First-principles data

Crystal & System & Functional & Remark & Unrelaxed removal energy of neutral HBr (all atoms fixed) [eV] \\
\hline
m-HfO$_2$(-111) + 6.9 HBr nm⁻² (added to the bare surface) & recoil ejection of HBr from the surface, 1.31 nm² cell at 0 K, HBr (no covalent bonds to the surface, Br highest) kicked as a whole along the outward normal & RPBE on r2SCAN geometries & not checked against measurements & 0.13 \\